Q: What does r2SCAN+rVV10 give for a TiAl(101) coating on ZrO2(100) (polar orthorhombic hafnia type)?
A: The interlayer distance at the interface is 1.37 Å.

Task: estimate the r2SCAN+rVV10 result for a Zr(0001) coating on Hf-terminated orthorhombic perovskite-structured SrHfO3(010).
Answer: interlayer distance at the interface 1.51 Å

Task: estimate the r2SCAN+rVV10 result for Ir(111) on ZnO(10−10) (wurtzite structure).
Answer: interlayer distance at the interface 2.18 Å

Task: estimate the r2SCAN+rVV10 result for a Ni(111) coating on B-type pentoxide-structured Nb2O5(110).
Answer: interlayer distance at the interface 1.73 Å

Task: estimate the r2SCAN+rVV10 result for Hf(0001) on LaScO3(100) (orthorhombic perovskite structure).
Answer: interlayer distance at the interface 1.45 Å

Q: What does r2SCAN+rVV10 give for a Pt(001) coating on BaO-terminated cubic perovskite-structured BaZrO3(001)?
A: The interlayer distance at the interface is 2.45 Å.

Q: What does r2SCAN+rVV10 give for a Ni(111) coating on ZrO2(110) (polar orthorhombic hafnia type)?
A: The interlayer distance at the interface is 1.80 Å.

Task: estimate the r2SCAN+rVV10 result for a W(110) coating on Al2O3(01−12) (corundum type).
Answer: interlayer distance at the interface 1.98 Å

Task: estimate the r2SCAN+rVV10 result for a Ti(0001) coating on rock salt-structured LiF(001).
Answer: interlayer distance at the interface 2.44 Å

Q: What does r2SCAN+rVV10 give for a Ni(001) coating on HfO2(210) (polar orthorhombic hafnia type)?
A: The interlayer distance at the interface is 1.58 Å.

Task: estimate the r2SCAN+rVV10 result for a Fe(110) coating on scheelite-structured CaWO4(001).
Answer: interlayer distance at the interface 1.63 Å

Task: estimate the r2SCAN+rVV10 result for a Fe(110) coating on HfO2(−111) (baddeleyite type).
Answer: interlayer distance at the interface 1.46 Å